DFT results

strontium in a 600 nm film of Ga18In18N36 with a doping density of 1×10^17 cm^-3 by VASP (PBE+U) → energy level above the valence-band maximum (VBM) 0.7751 eV, log₁₀ τ_SRH -9.41 s, V_OC 1.12 V, base-10 logarithm of the dark current density -13.3 A/cm²
Al10Ga26N36:Mg by VASP (PBE) → energy level above the valence-band maximum (VBM) 0.1994 eV, hole capture barrier 0.0726 eV, DLTS T_max 93.4 K, radiative C_n 3.45 10⁻¹³ cm³/s